First-principles data

Task: estimate the r2SCAN-D4//ωB97X-D3(BJ) result for the gas-phase dissociative ionization e⁻ + Mo(NtBu)Cl2 → Mo(NtBu)Cl + Cl⁺ + 2 e⁻ (remark: not checked against measurements).
Answer: thermochemical threshold energy at 0 K 17.29 eV